Computed values

r²SCAN gives strontium aluminum niobate (space group #87) (ε = +2.4% along [110], all other strain components zero) (remark: doubtful) a calculated band gap of 3.38 eV.
r²SCAN predicts that mercury telluride (space group #154) (under biaxial strain of +2% in the (11-20) plane) has a strain energy per atom of 2.605 meV per atom and a half-trace of the in-plane stress tensor (compression negative) of 0.590 GPa.
r²SCAN gives ErSeF (space group #129) an average DOS within approximately ±0.2 eV of the Fermi level of 1.798 states/eV per atom, a spin polarisation in the vicinity of the Fermi level of -83.94 % and a largest atomic spin magnetic moment of 2.778 μ_B.
r²SCAN gives WCuAl2 (space group #123) a C13 of 141.2 GPa, a C33 of 241.8 GPa, a C44 of 111.9 GPa, a Hill-averaged Poisson ratio of 0.309, a speed of sound (longitudinal, polycrystalline) of 5.551 km s⁻¹ and an aggregate shear-wave velocity V_S of 2.919 km s⁻¹.
SevenNet-l3i5+D3(BJ) (machine-learned potential) predicts that LaAlCO (space group R-3m) has a ΔH_f of -1.52 eV per atom.
MACE-MPA-0 (machine-learned potential) gives B3PAsSb (space group #156) a ΔH_f of 0.11 eV per atom.
LDA predicts that Sr2AuO4 (space group #139) has an average DOS within approximately ±0.2 eV of the Fermi level of 0.080 states/eV per atom, a G_Hill of 62.62 GPa, a polycrystalline Young's modulus (Hill) of 163.0 GPa, a C11 of 265.1 GPa, a C12 of 65.82 GPa and a C13 of 68.94 GPa.
PET-MAD-S 1.6 (machine-learned potential) predicts that TaTiW8 (space group #2) has a ΔH_f of -0.08 eV per atom.
HSE06 predicts that Mg2Zn3S4Te (space group #160) ((0001) biaxial strain, ε_∥ = +1.5%, ε_⊥ = 0) (remark: without LO-TO splitting) has a highest phonon wavenumber at q = 0 (without LO–TO splitting) of 387 1/cm.
r²SCAN gives InGeTe2 (space group #166) (under biaxial strain of -1.5% in the (0001) plane) a resistivity–mean free path product in the basal plane of 17.51 10⁻¹⁶ Ω m², a bulk resistivity × MFP, c direction of 16.68 10⁻¹⁶ Ω m² and a half-trace of the in-plane stress tensor (compression negative) of -1.160 GPa.
PBEsol predicts that InGaSb2 (space group Pmm2) has a lowest optical-branch frequency at the BZ center (negative for an imaginary mode) of 32.89 1/cm.
HSE06 gives W2Mo2Si7Ge (space group #107) (P = 4.5 GPa) a calculated band gap of 0.00 eV.
LDA gives CdPbSSe (space group #156) (remark: without LO-TO splitting) a highest phonon wavenumber at q = 0 (without LO–TO splitting) of 289 1/cm.
PBEsol gives RbAgTe (space group #129) (remark: doubtful) an average ε_∞ of 7.238 and a mean long-wavelength refractive index of 2.690.
MACE-MPA-0 (machine-learned potential) gives CuAg2In (space group #139) (remark: without LO-TO splitting) a highest phonon wavenumber at q = 0 (without LO–TO splitting) of 154 1/cm.
MACE-MPA-0 (machine-learned potential) gives LuSbSe (space group I4/mmm) a mean atomic volume of 24.9 Å3/atom.
r²SCAN gives Ba6HfO8 (space group #225) (P = 4 GPa) a static relative permittivity of 19.6.
HSE06+D3(BJ) predicts that Y2OS2 (space group #36) has a lowest optical-branch frequency at the BZ center (negative for an imaginary mode) of 110.6 1/cm.
r²SCAN predicts that ScInN2 (space group #115) has a mean atomic volume of 15.1 Å3/atom.
PBEsol gives BaSrCl4 (space group P4/mmm) a Tr(κ_L)/3 at 300 K of 2.024 W m⁻¹ K⁻¹, a lattice thermal conductivity κ_⊥ (normal to c) at 300 K of 2.121 W m⁻¹ K⁻¹, a κ_ph ∥ c at 300 K of 1.829 W m⁻¹ K⁻¹ and a mean κ_lat of the monoisotopic crystal at T = 300 K of 2.038 W m⁻¹ K⁻¹.
PBEsol predicts that RuCu2Al2 (space group Cm) has a mean atomic volume of 12.9 Å3/atom.
PBEsol gives Cd2Ga2O5 (space group #160) a lowest optical-branch frequency at the BZ center (negative for an imaginary mode) of 36.74 1/cm.
r²SCAN predicts that Mo3C (space group #71) has a ΔH_f of 0.01 eV per atom.
HSE06 gives Ca2In4S5O3 (space group Cm) a CBM effective mass of 0.28 m_0.